compound	space group	system	method	remark	result
RuNiAgAl2	I4mm	biaxially strained by +2.25% in the (001) plane	r²SCAN	doubtful: the average over energy may be far from the value at the Fermi level itself, and can even change the other way	density of states within about 0.2 eV of the Fermi level 0.387 states/eV per atom
CuGePS	R3m	at the lattice parameters of CuGePSe	MS2	-	density of states within about 0.2 eV of the Fermi level 0.051 states/eV per atom
Ta2AgAl5	P4/mmm	-	r²SCAN+rVV10+SOC	-	density of states within about 0.2 eV of the Fermi level 0.520 states/eV per atom
NbVC	P2_1/m	-	GAM	-	density of states within about 0.2 eV of the Fermi level 0.539 states/eV per atom
HfPtAg2	I4/mmm	-	SOGGA	-	density of states within about 0.2 eV of the Fermi level 0.445 states/eV per atom; mean Fermi velocity 4.197 10⁵ m/s
TiNbC2	R3m	-	r²SCAN+rVV10	-	density of states within about 0.2 eV of the Fermi level 0.462 states/eV per atom; mean Fermi velocity 3.326 10⁵ m/s
Zr2Fe2Al	Immm	uniaxial strain ∥ [100]: -1.5%	v2-sregTM	-	density of states within about 0.2 eV of the Fermi level 0.716 states/eV per atom
HfAuCu4	F-43m	at 8 GPa	r²SCAN+SOC	-	density of states within about 0.2 eV of the Fermi level 0.501 states/eV per atom
MgTiGa2	P4/mmm	uniaxial strain ∥ [001]: -0.8%	GGA-PBEsol	-	density of states within about 0.2 eV of the Fermi level 0.370 states/eV per atom; mean Fermi velocity 5.336 10⁵ m/s; energy relative to the unstrained cell 0.466 meV/atom; uniaxial stress, positive in tension -1.203 GPa
Lu2PdAg	P4/mmm	uniaxial strain ∥ [110]: +1.5%	HSE	doubtful	density of states within about 0.2 eV of the Fermi level 0.509 states/eV per atom; mean Fermi velocity 7.365 10⁵ m/s
PdAuO2	R-3m	-	DFT-LDA	-	density of states within about 0.2 eV of the Fermi level 0.607 states/eV per atom; mean Fermi velocity 3.793 10⁵ m/s
Ti2RhPtGa2	P-6m2	biaxially strained by +0.8% in the (0001) plane	DFT-LDA	-	density of states within about 0.2 eV of the Fermi level 0.579 states/eV per atom
LaAgCuZn3	P-6m2	-	GGA-PBEsol	-	density of states within about 0.2 eV of the Fermi level 0.495 states/eV per atom; shear modulus (Hill average) 41.68 GPa; Young's modulus (Hill average) 108.8 GPa; elastic constant C11 143.0 GPa; elastic constant C12 63.99 GPa; elastic constant C13 65.18 GPa
Cu4GaAl3	P4/mmm	-	GGA-PBEsol	-	density of states within about 0.2 eV of the Fermi level 0.269 states/eV per atom
Sc4NbTe4	C2/m	-	GGA-PBEsol	-	density of states within about 0.2 eV of the Fermi level 0.825 states/eV per atom
BaRh3B2	P6/mmm	biaxially strained by +1% in the (0001) plane	PBEsol+SOC	-	density of states within about 0.2 eV of the Fermi level 0.298 states/eV per atom
Zr2W	C2/m	at the lattice parameters of Ti2W	DFT-LDA	-	density of states within about 0.2 eV of the Fermi level 1.114 states/eV per atom
MgZr2Ti	P4/mmm	-	DFT-LDA	-	density of states within about 0.2 eV of the Fermi level 0.848 states/eV per atom
VMnIn2	F-43m	-	DFT-LDA	doubtful	density of states within about 0.2 eV of the Fermi level 0.627 states/eV per atom; mean Fermi velocity 2.781 10⁵ m/s; spin polarisation near the Fermi level -46.35 %; largest spin moment on one atom 2.340 μB
AlAsSiO	P4/nmm	-	r²SCAN	-	density of states within about 0.2 eV of the Fermi level 0.230 states/eV per atom
YTiS	P4/nmm	-	rSCAN	-	density of states within about 0.2 eV of the Fermi level 0.437 states/eV per atom; spin polarisation near the Fermi level -19.58 %; largest spin moment on one atom 0.752 μB
YSc2Au3	P4/mmm	-	r²SCAN+rVV10	-	density of states within about 0.2 eV of the Fermi level 0.601 states/eV per atom
Sc2CuAl	P4/mmm	-	vdW-DF2	-	density of states within about 0.2 eV of the Fermi level 0.748 states/eV per atom; mean Fermi velocity 2.913 10⁵ m/s
Mn2AlGe	I4mm	-	AM05	doubtful: the average over energy may be far from the value at the Fermi level itself, and can even change the other way	density of states within about 0.2 eV of the Fermi level 0.627 states/eV per atom